Q: What does r2SCAN give for In4NSb2As in Cm?
A: The volume is 27.6 Å³ per atom.

Q: What does SevenNet-l3i5+D3(BJ) (machine-learned potential) give for Al3B3As4Sb2 in P3m1 (under biaxial strain of -1.5% in the (0001) plane)?
A: The volume is 18.8 Å³ per atom.

Q: What does N12 give for PtSbTe in Pmn21?
A: The volume is 24.3 Å³ per atom.

Q: What does LDA give for TiBC in P63/mmc?
A: The volume is 7.7 Å³ per atom.

Q: What does MACE-MPA-0 (machine-learned potential) give for Ir2In2Al in C2/m?
A: The volume is 18.0 Å³ per atom.

Q: What does SG4 give for ZnPbBiSb in Cc?
A: The volume is 33.5 Å³ per atom.

Q: What does PET-MAD-S 1.6 (machine-learned potential) give for TiV3 in P4/nmm?
A: The volume is 14.4 Å³ per atom.

Task: estimate the r2SCAN result for FrKI2 in R-3m (under biaxial strain of +1.5% in the (0001) plane).
Answer: volume 53.6 Å³ per atom